{"formula": "As2 Au1 Cs3 K2 (11-20) surface", "sg": "R-3m, No. 166", "case": "14.9 Å thick", "xc": "DFT-HSE06", "theoretical band gap [eV]": 0.70}
{"formula": "B1 Na1 O4 Ti1 (100) surface", "sg": "I-4, No. 82", "case": "4.9 Å thick", "xc": "HISS", "remark": "doubtful: it includes the strain energy of another functional's geometry", "E_surf [J/m^2]": 0.54}
{"formula": "Au1 Mg1 Zn2 (100) surface", "sg": "I4/mmm, No. 139", "case": "6.0 Å thick", "xc": "DFT-r2SCAN", "E_surf [J/m^2]": 1.09}
{"formula": "Fe1 P1 Ta4", "sg": "P4/mcc, No. 124", "case": "tungsten-for-tantalum substitution, 1/16 substitution", "xc": "DFT-r2SCAN", "a-axis lattice constant [Å]": 6.063, "unit-cell edge length c [Å]": 5.054, "average distance from the dopant site to its 15 nearest neighbors [Å]": 2.972, "ΔV/V (per-atom volumes) [%]": -0.715}
{"formula": "As4 Hf1 Nb1 Ti4 Zr2", "sg": "Amm2, No. 38", "xc": "AM05", "density of states within about 0.4 eV of the Fermi energy [states/eV per atom]": 0.646}
{"formula": "Cu1 Rb2 S4 Ta1 (100) surface", "sg": "Fddd, No. 70", "case": "4.1 Å thick", "xc": "DFT-r2SCAN", "workfunction [eV]": 3.54}
{"formula": "Sn2SiGe3", "sg": "I-4m2", "xc": "r²SCAN+D3(BJ)", "remark": "doubtful: it includes the strain energy of another functional's geometry", "ΔEf [eV per atom]": 0.07}
{"formula": "As1 C2 Hf4 In1", "sg": "P-6m2, No. 187", "case": "neutral interstitial indium, 32-site supercell", "xc": "DFT-r2SCAN", "density of states within about 0.4 eV of the Fermi energy [states/eV per atom]": 0.233}